First-principles data

## ZnKRbO2 [I4mm]
AK13 results
remark: doubtful
orientationally averaged effective hole mass (harmonic average): 3.213 m₀

## TiBaP2S8 [P-3]
r²SCAN results
orientationally averaged effective hole mass (harmonic average): 1.056 m₀

## ZnBeTe2 [P3m1]
r²SCAN results
orientationally averaged effective hole mass (harmonic average): 0.333 m₀

## GaAlRbCsS4 [C2]
r2SCAN+SOC results
orientationally averaged effective hole mass (harmonic average): 1.958 m₀
mixing energy relative to CsRbAl2S4 and CsRbGa2S4 in the C2 structure: 1.346 meV atom⁻¹